## an O vacancy with added S near the interface of amorphous HfO2 on amorphous In2O3, 2.4 Å into the amorphous In2O3 from interface 1
TASK results
remark: one site in one model; the glass itself may hold the carrier; the passivant doesn't stay bonded at the defect; a nearby site is lower; a lower state of another sort isn't counted; includes a wider rearrangement of the stack; the same calculation in HSE06 missed its lab check
transition level above valence band of amorphous In2O3 (+6/+4): 1.16 eV